DFT results

reaction Rh(C2H4)2(acac)* → Rh(CH3C(O)CHC(CH2)O)(C2H4)2* + H* on Rh(211) precovered with 1.7 acac per nm², 1.78 nm² cell, acac: acetylacetonate | harmonic transition-state theory on RPBE//rev-vdW-DF2 (remark: may be too fast, as any rise to the separated fragments isn't counted; the reactant is unbound in this method, so this means little) | log₁₀ of the forward rate constant kf (s⁻¹) at 200 °C: 5.1 | log₁₀ of the forward rate constant kf (s⁻¹) at 300 °C: 6.5 | log₁₀ of the forward rate constant kf (s⁻¹) at 400 °C: 7.5
H2* + Cl* → HCl* + H* over Ir(111) at an Cl precoverage of 7.8 per nm², 1.03 nm² cell | harmonic transition-state theory on optB88-vdW//rev-vdW-DF2 (remark: the same calculation in rev-vdW-DF2 missed its lab check on clean surfaces' barriers; the layer rearranges into a higher form than its reference, and a lower one may exist; the search may have missed a lower arrangement of the layer) | log10 of the site-normalized forward rate constant in s⁻¹ at unit coverages, 200 °C: 9.1 | log10 of the site-normalized forward rate constant in s⁻¹ at unit coverages, 300 °C: 9.8 | log10 of the site-normalized forward rate constant in s⁻¹ at unit coverages, 400 °C: 10.2 | log10 of the backward rate constant in site⁻¹ s⁻¹ at 300 °C and unit coverages: 7.1
conversion of adsorbed TiCl4 and adsorbed hydrogen into adsorbed TiCl3 and adsorbed HCl on Si/Ti-terminated Ti5Si3(0001) | harmonic transition-state theory on rev-vdW-DF2 (remark: this method missed its lab check on barriers; the program warned about an electronic state; a much lower path may exist; the path's real top is probably higher; only an estimate, as no saddle converged) | log10 of the site-normalized forward rate constant in s⁻¹ at unit coverages, 200 °C: -12.8 | log10 of the site-normalized forward rate constant in s⁻¹ at unit coverages, 300 °C: -8.1 | log10 of the site-normalized forward rate constant in s⁻¹ at unit coverages, 400 °C: -4.8 | log10 of the backward rate constant in site⁻¹ s⁻¹ at 300 °C and unit coverages: 2.7
N–O bond scission of NO* to N* + O* over the Al/Ru termination of RuAl(110) | harmonic transition-state theory on RPBE//rev-vdW-DF2 | log₁₀ of the forward rate constant kf (s⁻¹) at 200 °C: 5.6 | log₁₀ of the forward rate constant kf (s⁻¹) at 300 °C: 6.8 | log₁₀ of the forward rate constant kf (s⁻¹) at 400 °C: 7.5 | log10 of the backward rate constant in site⁻¹ s⁻¹ at 300 °C and unit coverages: -6.4
reaction AlH(Cp)* → Al(Cp)* + H* on Al-terminated NiAl(100) | harmonic transition-state theory on r2SCAN+rVV10//rev-vdW-DF2 (remark: the same calculation in rev-vdW-DF2 missed its lab check on barriers; an adsorbate's ring lies on the surface, and has nearly left its metal) | log₁₀ of the forward rate constant kf (s⁻¹) at 200 °C: 6.7 | log₁₀ of the forward rate constant kf (s⁻¹) at 300 °C: 7.9 | log₁₀ of the forward rate constant kf (s⁻¹) at 400 °C: 8.8 | log10 of the backward rate constant in site⁻¹ s⁻¹ at 300 °C and unit coverages: 8.4
the reaction AlH3(N(CH3)3)* → AlH3* + N(CH3)3* on Al-terminated Al3Ta(110) precovered with 17.9 Ta per nm², 1.4 nm² cell | harmonic transition-state theory on rev-vdW-DF2 (remark: this method missed its lab check on clean surfaces' barriers; a bond is so stretched that an adsorbate may be little more than its pieces; an adsorbed state may be short-lived; it may split as it lands; may be too fast, as any rise to the separated fragments isn't counted; further bonds break past the saddle) | log₁₀ of the forward rate constant kf (s⁻¹) at 200 °C: 4.3 | log₁₀ of the forward rate constant kf (s⁻¹) at 300 °C: 5.9 | log₁₀ of the forward rate constant kf (s⁻¹) at 400 °C: 7.0
dissociation of adsorbed MoF6 into adsorbed MoF5 and F on CH3-precovered Mo(321) (5.4 CH3 per nm²), 1.11 nm² cell | harmonic transition-state theory on rev-vdW-DF2 (remark: this method missed its lab check on clean surfaces' barriers; it may split as it lands; may be too fast, as any rise to the separated fragments isn't counted; further bonds break past the saddle) | log₁₀ of the forward rate constant kf (s⁻¹) at 200 °C: 12.5 | log₁₀ of the forward rate constant kf (s⁻¹) at 300 °C: 12.5 | log₁₀ of the forward rate constant kf (s⁻¹) at 400 °C: 12.5
elementary step COOH* → CO* + OH* on the Al-terminated D0₂₃-ZrAl3(110) slab | harmonic transition-state theory on r2SCAN+rVV10//rev-vdW-DF2 (remark: the same calculation in rev-vdW-DF2 missed its lab check on barriers) | log₁₀ of the forward rate constant kf (s⁻¹) at 200 °C: 3.6 | log₁₀ of the forward rate constant kf (s⁻¹) at 300 °C: 5.2 | log₁₀ of the forward rate constant kf (s⁻¹) at 400 °C: 6.4 | log10 of the backward rate constant in site⁻¹ s⁻¹ at 300 °C and unit coverages: -3.0
surface reaction Si(CH3)2(CHCH2)* → Si(CH3)(CHCH2)* + CH3* on η2 CuAl(001) (Al/Cu termination, b < c < a setting) | harmonic transition-state theory on optB88-vdW//rev-vdW-DF2 (remark: the same calculation in rev-vdW-DF2 missed its lab check on barriers; the saddle has no imaginary mode on a rigid slab; the surface itself rearranges) | log₁₀ of the forward rate constant kf (s⁻¹) at 200 °C: 1.3 | log₁₀ of the forward rate constant kf (s⁻¹) at 300 °C: 3.3 | log₁₀ of the forward rate constant kf (s⁻¹) at 400 °C: 4.8 | log10 of the backward rate constant in site⁻¹ s⁻¹ at 300 °C and unit coverages: 4.4
Si2Cl6* → 2 SiCl3* step on the Si-terminated CoSi2(111) surface at a precoverage of 3.6 CO per nm², 1.12 nm² cell | harmonic transition-state theory on r2SCAN+rVV10//rev-vdW-DF2 (remark: the same calculation in rev-vdW-DF2 missed its lab check on clean surfaces' barriers; only an estimate, as no saddle converged; may be too fast, as any rise to the separated fragments isn't counted) | log₁₀ of the forward rate constant kf (s⁻¹) at 200 °C: -2.1 | log₁₀ of the forward rate constant kf (s⁻¹) at 300 °C: 0.4 | log₁₀ of the forward rate constant kf (s⁻¹) at 400 °C: 2.2 | log10 of the reactive sticking coefficient at 300 °C, neglecting site blocking by the layer: -11.3
Cu(P(CH3)3)* → Cu* + P(CH3)3* on the Al/Cu-terminated θ-CuAl2(101) surface | harmonic transition-state theory on r2SCAN+rVV10//rev-vdW-DF2 (remark: the same calculation in rev-vdW-DF2 missed its lab check on barriers) | log₁₀ of the forward rate constant kf (s⁻¹) at 200 °C: 4.6 | log₁₀ of the forward rate constant kf (s⁻¹) at 300 °C: 6.0 | log₁₀ of the forward rate constant kf (s⁻¹) at 400 °C: 7.0 | log10 of the backward rate constant in site⁻¹ s⁻¹ at 300 °C and unit coverages: 8.5
elementary step RuCl2(CO)3* → RuCl2(CO)2* + CO* on Ru(0001) in the presence of 7.9 preadsorbed CO per nm², 1.02 nm² cell | harmonic transition-state theory on rev-vdW-DF2 (remark: this method missed its lab check on clean surfaces' barriers; may be too fast, as any rise to the separated fragments isn't counted) | log₁₀ of the forward rate constant kf (s⁻¹) at 200 °C: 8.6 | log₁₀ of the forward rate constant kf (s⁻¹) at 300 °C: 9.3 | log₁₀ of the forward rate constant kf (s⁻¹) at 400 °C: 9.8 | log10 of the reactive sticking coefficient at 300 °C, neglecting site blocking by the layer: 0.0
Hf(NH3)Cl3*-to-Hf(HCl)(NH2)Cl2* step over the Hf/N-terminated HfN(100) facet | harmonic transition-state theory on RPBE//rev-vdW-DF2 | log₁₀ of the forward rate constant kf (s⁻¹) at 200 °C: -3.4 | log₁₀ of the forward rate constant kf (s⁻¹) at 300 °C: -0.6 | log₁₀ of the forward rate constant kf (s⁻¹) at 400 °C: 1.4 | lg(k_rev/s⁻¹) at 300 °C: 11.9
the reaction AlCl* → Al* + Cl* on Al/Rh-terminated RhAl(110) precovered with 5.9 Cl per nm², 1.01 nm² cell | harmonic transition-state theory on r2SCAN+rVV10//rev-vdW-DF2 (remark: the same calculation in rev-vdW-DF2 missed its lab check on clean surfaces' barriers; an adsorbed state may be short-lived; only an estimate, as no saddle converged) | log₁₀ of the forward rate constant kf (s⁻¹) at 200 °C: -4.7 | log₁₀ of the forward rate constant kf (s⁻¹) at 300 °C: -1.7 | log₁₀ of the forward rate constant kf (s⁻¹) at 400 °C: 0.4 | log10 of the backward rate constant in site⁻¹ s⁻¹ at 300 °C and unit coverages: 11.6
WSi2(112) surface reaction WCl6* → WCl5* + Cl* (tetragonal structure, Si-terminated slab, 14.5 at./nm² of preadsorbed Si), 1.24 nm² cell | harmonic transition-state theory on RPBE//rev-vdW-DF2 (remark: the layer rearranges into a lower form than its reference; an adsorbed state may be short-lived; the search may have missed a lower arrangement of the layer) | log₁₀ of the forward rate constant kf (s⁻¹) at 200 °C: 12.5 | log₁₀ of the forward rate constant kf (s⁻¹) at 300 °C: 12.5 | log₁₀ of the forward rate constant kf (s⁻¹) at 400 °C: 12.5
the reaction CoCp(CO)2* → Co(cyclo[CCHCHCHCH])(CO)2* + H* on Co/Si-terminated CoSi(100) precovered with 20.5 Co per nm², 1.56 nm² cell | harmonic transition-state theory on optB88-vdW//rev-vdW-DF2 (remark: the same calculation in rev-vdW-DF2 missed its lab check on clean surfaces' barriers; a pose with a barely broken bond is lower; an adsorbate's ring lies on the surface, and has nearly left its metal; an adsorbed state may be short-lived; it may split as it lands; may be too fast, as any rise to the separated fragments isn't counted) | log₁₀ of the forward rate constant kf (s⁻¹) at 200 °C: 7.0 | log₁₀ of the forward rate constant kf (s⁻¹) at 300 °C: 7.9 | log₁₀ of the forward rate constant kf (s⁻¹) at 400 °C: 8.6